amorphous gallium zinc oxide with an atomic Ga:Zn ratio of 2:1, Ga atom (bonded to 5 O; 3.90 Å from the defect) at interstitial H (charge -1; as H on metal; nearest metals Ga at 1.6 Å, Zn at 1.8 Å, Zn at 3.0 Å, Ga at 3.4 Å and Ga at 3.4 Å) by DFT-r2SCAN (remark: such values missed their lab check; a learned potential made the glass; usually not the lowest form at this charge) → quadrupole interaction constant C_Q of the ⁷¹Ga nucleus 23.6 MHz, quadrupolar asymmetry 0.08
amorphous In-Ga oxide (In:Ga = 1:5), Ga atom (bonded to 4 O; to 5 O without the defect; 2.18 Å from the defect) at an O vacancy with two H 4.2 and 7.2 Å away (charge +2; as one H on metal and a hydroxyl; the missing O was bonded to 3 Ga; the metals nearest to the vacant site are Ga at 1.9 Å, Ga at 2.2 Å, Ga at 2.3 Å, Ga at 3.0 Å and Ga at 3.0 Å) by DFT-r2SCAN (remark: such values missed their lab check; a learned potential made the glass) → quadrupole interaction constant C_Q of the ⁷¹Ga nucleus -13.8 MHz, quadrupolar asymmetry 0.30
amorphous Ga2O3, Ga atom (bonded to 4 O; to 5 O without the defect; 2.78 Å from the defect) at interstitial H (charge -1; as a hydroxyl; nearest metals Ga at 2.4 Å, Ga at 2.6 Å, Ga at 2.6 Å, Ga at 2.7 Å and Ga at 2.8 Å) by HSE06 on r2SCAN geometries (remark: such values missed their lab check; a learned potential made the glass; metals trap two of the electrons; includes a lasting rearrangement of the glass) → quadrupole interaction constant C_Q of the ⁷¹Ga nucleus 8.2 MHz
amorphous gallium zinc oxide with an atomic Ga:Zn ratio of 5:1, Ga atom (with a share of the trapped electrons; neighbours O at 1.97, 1.97, 2.04 and 2.08 Å; nearest metal Ga at 2.44 Å; 2.24 Å from the defect) at interstitial H (charge -1; as a hydroxyl; nearest metals Ga at 2.2 Å, Zn at 2.5 Å, Ga at 2.5 Å, Ga at 2.7 Å and Ga at 3.1 Å) by DFT-r2SCAN (remark: such values missed their lab check; a learned potential made the glass; metals trap two of the electrons; includes a lasting rearrangement of the glass) → quadrupole interaction constant C_Q of the ⁷¹Ga nucleus -23.3 MHz, quadrupolar asymmetry 0.73